Simulation summary

CoNiSi4Ti2 (Pm); SevenNet-l3i5 (machine-learned potential) (remark: doubtful: it relaxed to a cell whose proportions differ from the given one's by over 8%); mean atomic volume: 13.4 Å^3/atom
CH4N2S (P21/c), pressurized to 8 GPa; DFT-LDA; directionally averaged hole effective mass (harmonic mean): 1.475 m0